Within AM05+U, Zn₃HgSe₃Te in Pmm2, No. 25 is found to have a directionally averaged hole effective mass (harmonic mean) of 0.165 m₀. Within PBEsol+D3(BJ), CaRaBaSO₆ in F4̄3m, No. 216 (remark: doubtful) is found to have a directionally averaged hole effective mass (harmonic mean) of 2.245 m₀. InSc₂Y₃N₆ in C2/m, No. 12 was studied in DFT-r2SCAN, where its directionally averaged hole effective mass (harmonic mean) equals 0.484 m₀. Within r2SCAN+D3(BJ)-ATM, Al₅P₂As₃ in C2, No. 5 is found to have a directionally averaged hole effective mass (harmonic mean) of 0.308 m₀. Within DFT-r2SCAN, Sr2SiGeO6 in P21 is found to have a directionally averaged hole effective mass (harmonic mean) of 4.490 m₀, a Hill shear modulus of 33.28 GPa, an E_VRH of 84.59 GPa, a Hill-averaged Poisson ratio of 0.271 and a v_L (polycrystal) of 5.010 km s⁻¹. Mg₂CaNSb in P4/mmm, No. 123 was studied in DFT-r2SCAN, where its directionally averaged hole effective mass (harmonic mean) equals 0.135 m₀ and its median optical transition energy equals 3.382 eV. RuK₂O₂Cl₄ in I4/mmm, No. 139 was studied in DFT (LDA) (remark: doubtful), where its directionally averaged hole effective mass (harmonic mean) equals 2.264 m₀. Al₄NP₃ in Cm, No. 8 was studied in r2SCAN+SOC, where its directionally averaged hole effective mass (harmonic mean) equals 0.388 m₀. In₂YCsBrCl₅ in P1, No. 1 was studied in DFT-PBEsol, where its directionally averaged hole effective mass (harmonic mean) equals 1.473 m₀, its Hill shear modulus equals 2.75 GPa, its E_VRH equals 7.53 GPa, its maximum zone-centre phonon frequency ω_max of the modelled cell equals 250.1 cm⁻¹, its excess enthalpy over a mechanical mixture of R3 CsYIn₂Cl₆ and R3 CsYIn₂Br₆ equals -2.379 meV/atom and its Hill-averaged Poisson ratio equals 0.369. Ca₃NF₃ in Pm3̄m, No. 221 was studied in DFT-r2SCAN, where its directionally averaged hole effective mass (harmonic mean) equals 0.686 m₀, its Hill shear modulus equals 57.22 GPa, its E_VRH equals 139.4 GPa, its elastic constant C11 equals 183.0 GPa and its elastic constant C12 equals 32.02 GPa. MgCdCa2O4 in R3m was studied in r2SCAN+rVV10, where its directionally averaged hole effective mass (harmonic mean) equals 1.162 m₀. BiSeI in C2/m, No. 12 was studied in MS-PBEl, where its directionally averaged hole effective mass (harmonic mean) equals 0.774 m₀. Within DFT-r2SCAN, KRb₂Cl₃ in P3̄m1, No. 164 is found to have a directionally averaged hole effective mass (harmonic mean) of 1.827 m₀. Within r2SCAN+D3(BJ)-ATM, Fr2AgBiBr3Cl3 in Fmm2 is found to have a directionally averaged hole effective mass (harmonic mean) of 0.390 m₀ and a maximum zone-centre phonon frequency ω_max of the modelled cell of 242.9 cm⁻¹. Within DFT-r2SCAN, HfSnK₂TeSe₃ in Pm, No. 6 is found to have a directionally averaged hole effective mass (harmonic mean) of 0.318 m₀, a maximum zone-centre phonon frequency ω_max of the modelled cell of 184.1 cm⁻¹ and an excess enthalpy over a mechanical mixture of P2/m K₂SnHfSe₄ and P2/m K₂SnHfTe₄ of 10.01 meV/atom. CuK₄P₂S₈ in P1̄, No. 2 was studied in EV93 (remark: doubtful), where its directionally averaged hole effective mass (harmonic mean) equals 4.197 m₀. In₂Br₅Cl in P1, No. 1 was studied in r2SCAN+D4 (remark: doubtful), where its directionally averaged hole effective mass (harmonic mean) equals 1.695 m₀. BiCa₃BrCl₂ in P4/mmm, No. 123 was studied in vdW-DF2, where its directionally averaged hole effective mass (harmonic mean) equals 0.324 m₀, its Hill shear modulus equals 19.49 GPa, its E_VRH equals 48.41 GPa, its elastic constant C11 equals 70.71 GPa and its elastic constant C12 equals 10.55 GPa. GaKO₂ in Pna2₁, No. 33 was studied in r2SCAN+rVV10 (remark: doubtful), where its directionally averaged hole effective mass (harmonic mean) equals 3.370 m₀. AlIrRuZr in F4̄3m, No. 216 was studied in mTASK (remark: doubtful), where its directionally averaged hole effective mass (harmonic mean) equals 0.121 m₀. AgLa₃O₆ in P2/m, No. 10 was studied in DFT-r2SCAN, where its directionally averaged hole effective mass (harmonic mean) equals 2.360 m₀. PbIn₂CdCl₆ in R3, No. 146 was studied in DFT-r2SCAN, where its directionally averaged hole effective mass (harmonic mean) equals 6.339 m₀. Ga₂RaH₆ in R3m, No. 160 was studied in DFT-r2SCAN (remark: doubtful), where its directionally averaged hole effective mass (harmonic mean) equals 1.313 m₀. Within DFT-r2SCAN, BaThRbCsS₄ in P2/m, No. 10 (remark: doubtful) is found to have a directionally averaged hole effective mass (harmonic mean) of 0.929 m₀.